First-principles data

[HSE06] monoclinic ordered Si₀.₅Sn₀.₂₅Ge₀.₂₅ (Cc), -1% axial strain in the [001] direction: calculated band gap = 0.88 eV
[PBEsol] BaCu (Cmcm), on the lattice of BaZn: calculated band gap = 0.00 eV